Calculated properties

crystal, space group, case, functional, remark, result, experiment
InGa3PSb3, P1, "(010) surface, 8.5 Å film", DFT (r2SCAN), -, E_vac − E_VBM 4.91 eV, -
manganese tin nitride Mn3SnN, Cmcm, -, BEEF-vdW, -, net spin moment 1.28 μB per atom, "Mn3SnN (perovskite, Pm-3m): saturation moment per atom 0.396 μB (ferromagnetic, per Mn atom)"
magnesium manganese phosphide MgMnP, P4/nmm, "(100) facet, 3.7 Å film", HSEsol, -, net spin moment 1.33 μB per atom, -
TiRb2Cl4Br2, I4/mmm, "(100) facet, 7.1 Å film", DFT (r2SCAN), -, surface formation energy 0.11 J m-2, -
W2IrRh, P4/mmm, "(110) surface, 3.9 Å film", PET-OMat-S (machine-learned potential), -, surface formation energy 3.00 J m-2, -
Sc5SeS5, P-1, "(010) facet, 5.5 Å film", WC, -, electron work function 3.61 eV, -
InCaB2O6, R-3, "substitutional carbon impurity at the boron site, 1 in 8", r2SCAN+SOC, -, substitution energy 0.59 eV, -
intermetallic V5Pd, C2/m, -, DFT (PBEsol), -, mean atomic volume 13.2 Å^3/atom, -
cesium lanthanum lead fluoride CsLaPbF6, P3, "neutral lanthanum self-interstitial, 27-atom cell, from the pure elements", PET-OMat-S (machine-learned potential), -, formation energy E_f -0.77 eV, -
francium copper sulfide FrCu3S2, P-3m1, "neutral sulfur-on-copper antisite, 36-atom cell, from the pure elements", hybrid DFT (HSE06), doubtful: it includes the strain energy of another functional's geometry, formation energy E_f 2.31 eV, -
intermetallic Y4PtGa3, P1, "neutral platinum self-interstitial, 32-atom cell", r2SCAN+SOC, -, density of states N(E) averaged over approximately EF ± 0.4 eV 0.679 states/eV per atom, -
intermetallic Mg6CuZn, I4/mmm, "(100) facet, 11.0 Å film", hybrid DFT (HSE06), doubtful, density of states N(E) averaged over approximately EF ± 0.2 eV 0.373 states/eV per atom, -
Y3Pt2PdIn2Sn, Amm2, -, PET-OMat-S (machine-learned potential), -, mean atomic volume 21.9 Å^3/atom, -
ordered GaP0.2As0.6Sb0.2, Cm, "(010) facet, 8.1 Å film", r2SCAN+SOC, doubtful: it includes the strain energy of another functional's geometry, surface formation energy 0.66 J m-2, -
KScSeTe, R3m, -, DFT (r2SCAN), -, formation energy per atom -1.67 eV per atom, -
ordered HfSe1.5Te0.5, Pm, "substitutional chlorine impurity at the selenium site (site 2 of 3), 1 in 12", rVV10, -, density of states N(E) averaged over approximately EF ± 0.4 eV 0.282 states/eV per atom, -